{"formula": "monoclinic Bi3SbV4O16", "sg": "No. 3", "case": "-1.6% biaxial strain in the (100) plane", "xc": "revM06", "theoretical minimum direct energy gap [eV]": 4.825}